Calculated properties

When InP4SnTlZn in I-4 is calculated with HSE12s, the ZnIn2SnP4–ZnTl2SnP4 mixing energy (I-42m endmembers as reference) is 0.435 meV atom⁻¹.